Simulation summary

At the VASP (PBE-D3) level, CFI-type SiO2 at 380 K and 1 bar (10% SF6 in N2) shows a selectivity of 160. According to VASP (PBE-TS), GeO2 with the LAU topology at 194 K and 1 bar (10% Kr in Ar) has a selectivity of 21.7.